Formula  Space group  System  Functional  Remark  Result
Cd3Zn3SeSTe4  P1  2 + 2 superlattice  Stillinger-Weber (force field)  -  Hill shear modulus 25.53 GPa; VRH Young's modulus 66.72 GPa; Poisson's ratio (Voigt–Reuss–Hill average) 0.307; polycrystalline longitudinal sound velocity 4.037 km s⁻¹; polycrystalline shear wave velocity 2.132 km s⁻¹; θD from elastic constants 232.4 K
TaMo3  Immm  -  PET-OMAD-S (machine-learned potential)  -  V/N 15.8 Å3/atom
IrNi4  I4/m  -  SevenNet-l3i5 (machine-learned potential)  -  single-crystal elastic constant C44 129.4 GPa; Poisson's ratio (Voigt–Reuss–Hill average) 0.350; polycrystalline longitudinal sound velocity 5.765 km s⁻¹; polycrystalline shear wave velocity 2.768 km s⁻¹; θD from elastic constants 410.1 K
orthorhombic MnCoGe  -  -  r2SCAN meta-GGA  -  enthalpy of formation -0.26 eV atom⁻¹
LaNb2Si2C  P4/mmm  -  MACE-MPA-0 (machine-learned potential)  -  Hill shear modulus 74.76 GPa; VRH Young's modulus 192.4 GPa; single-crystal elastic constant C11 306.3 GPa; single-crystal elastic constant C12 122.6 GPa; single-crystal elastic constant C13 88.02 GPa; single-crystal elastic constant C33 192.3 GPa
ZnSnAsP  I2_12_12_1  1 + 1 superlattice  DFT (PBEsol)  -  enthalpy of formation -0.16 eV atom⁻¹
In2O  -  2D slab, two layers, parallel, In over a deeper In  rev-vdW-DF2  -  work function 4.53 eV
Ni8N  Fm-3m  -  r2SCAN meta-GGA  doubtful: it includes the strain energy of another functional's geometry  enthalpy of formation 0.06 eV atom⁻¹